Crystal  Space group  Theory  Formation enthalpy [eV atom⁻¹]
tetragonal YbAu<sub>2</sub>  I4/mmm, no. 139  r2SCAN meta-GGA  -0.8